First-principles data

r2SCAN+rVV10 predicts that beta-NaFeO2-type LiInSe2 has an electron effective mass of 0.25 electron masses.
r²SCAN predicts that monoclinic La4N3F3 in P2/m (biaxial ε∥ = -4.5%, (001) plane) has an electron effective mass of 0.68 electron masses.
PBE gives rhombohedral K2TaNbO6 in R3m (biaxial ε∥ = +2.25%, (0001) plane) an electron effective mass of 0.95 electron masses.
PBEsol predicts that orthorhombic CsBaBr3 in Pnma has an electron effective mass of 0.34 electron masses.